adsorbate-free Co (0001) facet, surface Co atom (bonded to 9 Co, and to N of the adsorbate; 0.2 Å above the adsorbate-free surface's top heavy atom) beside reacted N2O (split into N2 (on Co) and O (on Co)), coverage 1.19 per nm²; PBEsol ΔSCF on r²SCAN+rVV10 geometries (remark: its calibration, in a metal, may not carry over; other products may be lower; about the mean of a spin-split line); Co 2p3/2 core-level binding energy (CLBE, Fermi-level reference, aligned to one measured peak) 778.30 eV
(111)-oriented CoSi2 with a bare surface ending in the atomic planes Si, Co, Si, surface Co atom (bonded to 7 Si, and to S of the adsorbate; 0.2 Å below the adsorbate-free surface's top heavy atom) beside intact adsorbed SOCl2, coverage 0.91 per nm²; RPBE ΔSCF on r²SCAN+rVV10 geometries (remark: its lab check passed, but had no case like this; its calibration, in a metal, may not carry over; at best metastable, as a reacted form is lower); Co 2p3/2 core-level binding energy (CLBE, Fermi-level reference, aligned to one measured peak) 778.69 eV